Computed values

| Formula | Functional | Remark | Thermochemical threshold energy at 0 K [eV] |
|---|---|---|---|
| the gas-phase dissociative ionization e⁻ + BCl(OH2) → BCl + H2O⁺ + 2 e⁻ | CCSD(T)//ωB97X-D3(BJ) | not checked against measurements | 12.63 |